First-principles data

PBEsol on HSE06 geometries predicts that the V(Ge)–In(Ge) complex in germanium-I (at the measured lattice, charge -2, spin 1/2, about C2h symmetry, nucleus: Ge with 4 Ge at 2.44 to 2.46 Å, 2.46 Å from the atom with the most spin, mean of 4 alike) (remark: probably depends on the cell's size; sensitive to the k-mesh; rough, as it's sensitive to the k-mesh; the isotropic part lacks core polarization) has an isotropic component of the germanium-73 hyperfine tensor of -2.58 MHz and a ⁷³Ge anisotropic hf coupling A_aniso (A∥ = A_iso + 2A_aniso) of -1.25 MHz.

HSE06 gives interstitial Mn in zinc-blende SiGe (F-43m) (an ordered alloy, charge 0, spin 3/2, about C3v symmetry, nucleus: Ge with 4 Si at 2.38 to 2.40 Å, 4.9 Å from the atom with the most spin) (remark: the ground state is unsure; the isotropic part lacks core polarization) an isotropic component of the germanium-73 hyperfine tensor of -3.65 MHz and a ⁷³Ge anisotropic hf coupling A_aniso (A∥ = A_iso + 2A_aniso) of -0.42 MHz.

PBEsol on HSE06 geometries predicts that the V(O)–Al(Ge) complex in argutite (germanium oxide) (charge 0, spin 1/2, about C2v symmetry, nucleus: Ge with 6 O at 1.86 to 1.93 Å, 3.41 Å from the atom with the most spin) (remark: this charge is never the stable one; the isotropic part lacks core polarization) has an isotropic component of the germanium-73 hyperfine tensor of -45.9 MHz and a ⁷³Ge anisotropic hf coupling A_aniso (A∥ = A_iso + 2A_aniso) of -1.41 MHz.

HSE06 gives Ge on Y's site next to N on O's site in cubic Y2O3 (Ia-3) (charge +3, spin 1/2, on the Y site with 6 O at a mean 2.28 Å, about C1 symmetry, nucleus: Ge with 4 O at 1.85 to 1.94 Å and 1 N at 1.90 Å, part of the defect, 1.9 Å from the atom with the most spin) (remark: the isotropic part lacks core polarization) an isotropic component of the germanium-73 hyperfine tensor of 22.5 MHz and a ⁷³Ge anisotropic hf coupling A_aniso (A∥ = A_iso + 2A_aniso) of 0.52 MHz.

HSE06 gives the Mg(Si)–Ge(Si) complex in beta-silicon nitride (charge -1, spin 1/2, about Cs symmetry, nucleus: Ge with 4 N at 1.81 to 1.82 Å, part of the defect, 1.82 Å from the atom with the most spin) (remark: the isotropic part lacks core polarization) an isotropic component of the germanium-73 hyperfine tensor of 15.4 MHz and a ⁷³Ge anisotropic hf coupling A_aniso (A∥ = A_iso + 2A_aniso) of 0.52 MHz.